Within PBEsol, the band of the C-H stretch of CH3 bonded to N (mixed with the antisymmetric C-H stretch of CH3 bonded to N; the higher in wavenumber of 2 such; one mode per cell) at the reacting site after the step La-O-H* + Hf(NMe2)4 → La-O-Hf(NMe2)3* + HNMe2 (earlier: LaCp3 binds at O-H and loses Cp as CpH, then H2O replaces the grafted group's Cp with OH, releasing CpH (twice)) on alpha-cristobalite SiO$_2$ (101) surface carrying 4.9 × 10¹⁴ single silanols/cm² (A$_{cell}$ = 1.6 nm²) (remark: another conformer than in r2SCAN+rVV10; other bonds also changed, which the equation doesn't show; the product may have lower forms) is found to have an average bond length for the stretching mode of 1.111 Å.
Within rev-vdW-DF2, a supported 2-atom Rh cluster on hydroxylated m-HfO$_2$($\bar{1}$11) bearing 2.3 terminal and 2.3 bridging OH groups per square nanometre (unreacted adsorbed state) (remark: the same calculation in r2SCAN+rVV10 missed its lab check; rests on an intact structure that is metastable against reacting with the surface) is found to have a heaped or upright form energy, taken relative to the flat-lying form of 1.15 eV.
Ti_Al at the RhAl(110)/α-quartz SiO$_2$(0001) coincidence interface with O-terminated SiO$_2$ (Γ = 1/1.25 atoms/nm², 10:6 interface supercell, twisted by 0°, SiO$_2$ lattice strained 0.9% and -1.1%) was studied in r²SCAN (remark: not checked against measurements; an idealized interface, with no sites tried inside the SiO2; the partner has distorted; the conductor would break within itself first; the fracture surfaces are metastable; the bare oxygen-rich face may have a lower form), where its surface segregation energy of a substitutional solute from bulk RhAl onto the RhAl fracture surface (< 0 when bound) equals -0.34 eV.
Within r²SCAN on r²SCAN+rVV10 geometries, a C atom (bonded to O and 2 C; one of 2 alike) of intact adsorbed acetylacetone (enol) on clean α-Al$_2$O$_3$(1$\bar{1}$02) surface (surface coverage 0.82 nm⁻²) (remark: at best metastable, as a reacted form is lower; less sure, as electrons probably drifted into a level that the hole pulls down) is found to have a Bader charge on C in the core-hole state, including the charge of the hole of -0.53 e and an adsorbate's uptake of Bader electrons in response to core ionisation (overstates the charge transfer) of 0.34.